Calculated properties

| Crystal | Method | Remark | Work of separation [J m-2] |
|---|---|---|---|
| GeSe(001) covered by Bi3Se4(0001) | r²SCAN+rVV10 | this method failed a lab check: work of separation | 0.234 |
| Fm-3m Pt(100) on I4/mcm TlInSe2(110) | r²SCAN+rVV10 | this method failed a lab check: work of separation | 1.61 |